Calculated properties

Within ωB97X-D3(BJ), the reactant complex of the gas-phase insertion MoCp2Cl2 + SiF2 → Mo(SiClF2)Cp2Cl (singlet) is found to have a r_Mo–Cl (bond cleaved in the reaction) of 2.47 angstrom, a MBO(Mo–Cl) for the bond broken during the reaction of 0.72, a d(Mo–Si) for the bond formed by the reaction of 4.10 angstrom, a bond order (Mayer) of the Mo–Si bond formed on going from reactants to products of 0.04, a d(Si–Cl) for the bond formed by the reaction of 2.46 angstrom and a bond order (Mayer) of the Si–Cl bond formed on going from reactants to products of 0.53.

the reactant complex of the gas-phase protolysis MoCl5 + CH3CH2OH → Mo(CH3CH2O)Cl4 + HCl (doublet) was studied in ωB97X-D3(BJ), where its r_Mo–Cl (bond cleaved in the reaction) equals 2.31 angstrom, its MBO(Mo–Cl) for the bond broken during the reaction equals 1.05, its r_H–O (bond cleaved in the reaction) equals 0.97 angstrom, its MBO(H–O) for the bond broken during the reaction equals 0.93, its d(Mo–O) for the bond formed by the reaction equals 2.27 angstrom and its bond order (Mayer) of the Mo–O bond formed on going from reactants to products equals 0.31.